Simulation summary

CdMnSSe in Cm
functional: HSEsol
calculated bandgap energy: 2.27 eV

YScO₃ (yttrium orthoscandate) in P3m1, in the InScO₃ lattice
functional: GW (G₀W₀@PBE)
calculated bandgap energy: 5.88 eV
measured: YScO3 (phase not stated): band gap = 5.8 eV (film, co-sputtered on Ge)

Pb₃SnTi₂O₉ in P4/mmm
functional: LAK
calculated bandgap energy: 2.31 eV

aphthitalite (K₃NaS₂O₈)
functional: LAK
calculated bandgap energy: 6.43 eV

CrFeBr₆, sheet, strained +0.8% along both in-plane axes
functional: DFT-PBEsol
remark: not the ground state
calculated bandgap energy: 0.19 eV

CuAu-ordered GaAlAs₂, (001) plane strained biaxially by -0.5%
functional: rSCAN
calculated bandgap energy: 1.42 eV

Al₃PAs₂ in P3m1, (11-20) plane strained biaxially by +1.5%
functional: DFT-PBE
calculated bandgap energy: 1.30 eV

TaZrSe₂ in P-6m2
functional: rev-vdW-DF2
calculated bandgap energy: 0.00 eV